Computed values

PtNiSi2 (platinum nickel silicide) (space group Pmn2_1, no. 31), (010)-oriented surface, 5.4 Å thick film
functional: PBEsol
DOS(EF): 0.688 states/eV per atom